According to r²SCAN+D3(BJ)-ATM, InLa2Ge (Amm2) has a formation energy of -0.8 eV/atom.
According to r²SCAN+rVV10, PbSnAl2Ti12 (P3m1) (remark: doubtful: it includes the strain energy of another functional's geometry) has a formation energy of -0.3 eV/atom.
According to PET-OMat-S (machine-learned potential), CuFeZr3 (C2/m) (remark: doubtful) has a formation energy of -0.1 eV/atom.
At the hybrid DFT (HSE06) level, ordered BaPt2As0.75P0.25 (C222) shows a formation energy of -1.0 eV/atom.
According to DFT-PBEsol, Sn6Cu5Au (P-31m) has a formation energy of -0.1 eV/atom.
At the DFT-PBEsol level, Mg6Zr3Sc5 (Amm2) shows a formation energy of 0.0 eV/atom.
At the DFT (LDA) level, Pb2TeS (Pmmm) shows a formation energy of -0.4 eV/atom.
At the MACE-MPA-0 (machine-learned potential) level, Al2Ni9Mo (P4/mmm) shows a formation energy of -0.3 eV/atom.